Simulation summary

the reaction H2* + Cl* → HCl* + H* on Ni/Si-terminated NiSi(111) precovered with 6.9 Cl per nm², 1.16 nm² cell by optB88-vdW//rev-vdW-DF2 (remark: the same calculation in rev-vdW-DF2 missed its lab check on clean surfaces' barriers) -> change in apparent activation energy relative to the clean surface, both measured from the gas phase 0.55 eV